1. beta-Si3N4 (P63/m), C on N's site next to P on Si's site, charge -1, spin 1/2, on the N site with 3 Si at a mean 1.74 Å, about Cs symmetry, nucleus: N with 2 Si at 1.68 to 1.71 Å and 1 P at 1.82 Å, 1.82 Å from the atom with the most spin, mean of 2 alike: HSE06 (remark: this charge is never the stable one) ¹⁴N A-tensor eigenvalue of smallest magnitude 91.4 MHz, intermediate-magnitude principal value of the ¹⁴N hyperfine tensor 92.1 MHz, largest-magnitude principal value of the ¹⁴N hyperfine tensor 110 MHz, part of the ¹⁴N hyperfine constant a_iso due to core-electron spin polarization -4.06 MHz